HSE gives NaTlSe₂ [P6̄m2] (remark: doubtful: it includes the strain energy of another functional's geometry) an enthalpy of formation of -0.60 eV per atom.
SOGGA11-X predicts that Au3CuCl4 [I-42m] has a calculated direct band gap of 2.867 eV.